Computed values

Q: What does LDA give for Fe2GaC in C2/m (remark: not the ground state; doubtful: it includes the strain energy of another functional's geometry)?
A: The energy of formation is -0.13 eV/atom.

Q: What does LAK give for Ca₄Al₃GaO₁₀ in C2/m, monoclinic (remark: doubtful: it includes the strain energy of another functional's geometry)?
A: The energy of formation is -3.15 eV/atom.

Task: estimate the PBEsol+D3(BJ) result for Cs₂Na₂CdP₂ in R-3m, rhombohedral (remark: doubtful: it includes the strain energy of another functional's geometry).
Answer: energy of formation -0.26 eV/atom

Q: What does SG4 give for Zr₆GaSi in Pm-3, cubic?
A: The energy of formation is -0.39 eV/atom.

Q: What does LDA give for LaPtIn₃ in I4mm, tetragonal (remark: doubtful: it includes the strain energy of another functional's geometry)?
A: The energy of formation is -0.62 eV/atom.

Q: What does HSE06 give for PtNi2Ge3 in P4/mmm?
A: The energy of formation is -0.09 eV/atom.

Q: What does r2SCAN+rVV10 give for MnZnS2 in P-4m2?
A: The energy of formation is -0.90 eV/atom.

Q: What does HSE06 give for NaAsSe3 in C2/m?
A: The energy of formation is -0.41 eV/atom.

Task: estimate the SCAN result for Ag₄Zn₂InGa in Cmmm, orthorhombic (remark: doubtful: it includes the strain energy of another functional's geometry).
Answer: energy of formation 0.04 eV/atom

Q: What does SevenNet-l3i5 (machine-learned potential) give for LiGaSe₂ in P-4m2, tetragonal?
A: The energy of formation is -0.90 eV/atom.

Task: estimate the r²SCAN result for SnPbGe₁₀ in Cm, monoclinic.
Answer: energy of formation 0.09 eV/atom

Task: estimate the MACE-MPA-0 (machine-learned potential) result for ScZn₃GaSe₆ in R3m, rhombohedral.
Answer: energy of formation -0.86 eV/atom

Task: estimate the PBEsol result for Sc₂TiPd₃ in Cmmm, orthorhombic.
Answer: energy of formation -0.75 eV/atom

Task: estimate the HSE06 result for BaZnBiF in P4/nmm (remark: doubtful: it includes the strain energy of another functional's geometry).
Answer: energy of formation -1.85 eV/atom

Q: What does optB88-vdW give for Pb₄CdS₃Se₂ in I4mm, tetragonal?
A: The energy of formation is -0.68 eV/atom.

Task: estimate the SCAN result for MgCo₃Al₂ in P4/mmm, tetragonal.
Answer: energy of formation -0.40 eV/atom

Task: estimate the PBEsol result for Hf₃TaC₂N₂ in Cmmm, orthorhombic.
Answer: energy of formation -1.33 eV/atom

Task: estimate the LDA result for LuTaO4 in I-4m2.
Answer: energy of formation -3.54 eV/atom

Task: estimate the HSE06 result for Ag₂CuSn in P4/mmm, tetragonal.
Answer: energy of formation 0.05 eV/atom

Q: What does OFR2 give for LiFeZrSnO₆ in R3, rhombohedral (remark: not the ground state; doubtful: the cell isn't fully relaxed)?
A: The energy of formation is -2.14 eV/atom.

Task: estimate the PBEsol result for Mg₂Cu₃Si in R-3m, rhombohedral.
Answer: energy of formation -0.24 eV/atom

Task: estimate the r²SCAN result for YInSTe in R3m, rhombohedral.
Answer: energy of formation -1.39 eV/atom

Q: What does N12 give for Ca₂AlVO₆ in Fm-3m, cubic?
A: The energy of formation is -2.77 eV/atom.

Q: What does r²SCAN give for Ba3PtO4 in I4/mmm?
A: The energy of formation is -2.29 eV/atom.

Task: estimate the PET-MAD-S 1.6 (machine-learned potential) result for Ir3In in Pm-3m.
Answer: energy of formation 0.14 eV/atom

Task: estimate the LDA result for BaAu₂SiTe₃Se in Cm, monoclinic (remark: doubtful: it includes the strain energy of another functional's geometry).
Answer: energy of formation -0.48 eV/atom

Q: What does r²SCAN give for Ti₂N₂O in C2/m, monoclinic (remark: doubtful: two programs disagree under PBEsol)?
A: The energy of formation is -2.12 eV/atom.

Task: estimate the SevenNet-0 (machine-learned potential) result for LuTiSbO₆ in P312, trigonal.
Answer: energy of formation -2.66 eV/atom

Task: estimate the PET-OMat-S (machine-learned potential) result for Sc₄HfCd in P4/mmm, tetragonal.
Answer: energy of formation -0.05 eV/atom

Q: What does PBEsol give for NbV3CN3 in P3m1?
A: The energy of formation is -1.02 eV/atom.

Q: What does rVV10 give for SnGe₅C₂ in Cmm2, orthorhombic?
A: The energy of formation is 0.59 eV/atom.

Task: estimate the PBEsol result for Ti₂NSb in P6₃/mmc, hexagonal.
Answer: energy of formation -1.20 eV/atom